HSEsol gives lead at the aluminum position (PbAl) in rhombohedral Al1 In1 Mg1 O4 [R3m, rhombohedral] (1 in every 4 substituted) (remark: doubtful: the moment doesn't fit the electron count, so bands are partly filled on this k-mesh) a theoretical largest eigenvalue gap in the neighborhood of the Fermi level of 1.745 eV, a theoretical energy gap between occupied and unoccupied states of 0.000 eV, a M_tot per cell of 0.731 μ_B and a maximum site-projected spin moment of 0.190 μ_B. DFT-PBEsol predicts that germanium at the aluminum position (GeAl) in Cr3Si-type Nb3Al (1 in every 8 substituted) has a density of states N(E) averaged over approximately EF ± 0.4 eV of 1.233 states/eV per atom. DFT-PBEsol gives the (11-20) surface of CdSnPAs [R3m] (4.2 Å film) a VBM depth below vacuum of 5.41 eV. DFT-PBEsol gives a neutral tungsten-on-niobium antisite (WNb) in orthorhombic Nb1 W3 [Cmmm, orthorhombic] (36-atom supercell, W-rich conditions) a defect formation energy of -0.19 eV.